Calculated properties

chalcopyrite CuInSe2 [I-42d], +2% uniaxial strain along [001], other dimensions held by PBE => mean nearest-neighbour distance 2.514 Å, minimum first-shell coordination distance d_min of Se 2.462 Å, maximum first-shell bond length around selenium 2.671 Å